* Sc2Pd2CuAu (space group #38): PBEsol volume per atom 16 Å³/atom
* In6N3PAs2 (space group P31m): PET-MAD-S 1.6 (machine-learned potential) volume per atom 21 Å³/atom